{"formula": "ordered Ti₀.₅Zr₀.₅Si₂", "sg": "#6", "xc": "r²SCAN+rVV10", "density of states within about 0.4 eV of the Fermi level [states/eV per atom]": 0.249}
{"formula": "Ir₂O₈RuW", "sg": "#65", "case": "neutral C interstitial (Cᵢ), cell size N_atoms = 24", "xc": "PBE", "density of states within about 0.4 eV of the Fermi level [states/eV per atom]": 0.313}